r²SCAN run on ordered Ga0.2Al0.8P0.8As0.2 [Imm2], (010) surface plane, 9.7 Å slab finished: calculated direct gap Eg,dir = 1.755 eV
sX-LDA run on ordered In0.5Al0.5P0.5As0.5 [Cm], (010) surface plane, 8.2 Å slab finished: calculated direct gap Eg,dir = 1.930 eV
N12-SX run on PtGeS [Pca21], (100) surface plane, 5.9 Å slab finished: calculated direct gap Eg,dir = 2.177 eV
HSE run on BaCuSbTe3 [P21/m] finished: calculated direct gap Eg,dir = 1.172 eV, harmonic average of the effective mass of holes over crystal directions = 0.901 m₀